First-principles data

Calculations on Hf8Sb2As [C2/m] with r2SCAN yield a mean net atomic charge of Hf from Bader analysis of 0.63 e, a mean net atomic charge of Sb from Bader analysis of -1.64 e and a mean net atomic charge of As from Bader analysis of -1.71 e. With r2SCAN shifted to the HSE06 gap, we obtain for lithium dihydrogen arsenate [Pna21] an index of refraction along a at a wavelength of 589 nm of 1.54, a refractive index for 589 nm light polarised parallel to the b-axis of 1.59 and a refractive index n in the crystallographic c direction at λ = 589 nm of 1.60. Calculations on Ti8AlC4 [I4/m] with r2SCAN yield a ρλ figure of merit along the worst transport axis of 31.1 ×10⁻¹⁶ Ω m². With r2SCAN shifted to the HSE06 gap, we obtain for LiPu(HF2)2F2 [P21/c] an E_onset (direct absorption, α = 1/μm) of 4.84 eV, a calculated absorption onset relative to the band gap of 1.05 eV, an E_onset (direct absorption, α = 10/μm) of 6.75 eV, a 589 nm absorption coefficient due to k-conserving transitions of 0.00 per μm and an ideal PCE at 0.5 μm absorber thickness (direct transitions only) of 0.0 %. Calculations on Ca3RhIn3Ge2 (calcium rhodium indium germanide) [P-62m] with r2SCAN yield a real relative permittivity (n² − k²) at 633 nm of 6.5 and an imaginary permittivity ε″ at 633 nm of 20. Calculations on the Ba-Au-Zn-Ga compound Ba2AuZn4Ga3 [P-4m2] with r2SCAN yield a density of states at the Fermi level with spin-orbit coupling of 0.39 per eV per atom. Calculations on the Mg-Co-Ga compound Mg2Co2Ga [P4/mbm] with r2SCAN yield a Co–Co nearest-neighbor distance of 2.22 Å, a nearest-neighbour Co–Ga distance of 2.36 Å and a nearest-neighbour Mg–Co distance of 2.69 Å. With r2SCAN+rVV10, we obtain for C15H30O4 [P1] a C11 of 27.2 GPa, a C12 of 8.0 GPa, a C13 of 9.5 GPa, a C22 of 25.3 GPa, a C23 of 15.7 GPa and a C33 of 25.7 GPa. With HSE06, we obtain for Co2F5 (cobalt fluoride) [Cc] a size of the largest magnetic moment inside any cobalt atomic sphere of 3.13 Bohr magnetons and a size of the largest magnetic moment inside any fluorine atomic sphere of 0.19 Bohr magnetons. With r2SCAN+U, we obtain for Rb3VOF5 [I4mm] a magnetic moment on the vanadium atom of 0.74 Bohr magnetons and a magnetic moment on the oxygen atom of -0.10 Bohr magnetons. With r2SCAN, we obtain for Ti2GaC [R-3m] an absolute value of eQV_zz/h at the gallium nucleus of 68.1 MHz, a highest ν_NQR(Ga) of 34.1 MHz, a carbon electric field gradient (Vzz) of 0.12 ×10²¹ V/m² and an EFG asymmetry parameter η at the C site of 0.00. Calculations on TlCr(SO4)2 [C2/m] with r2SCAN+U yield an average volume per atom of 14 Å3/atom.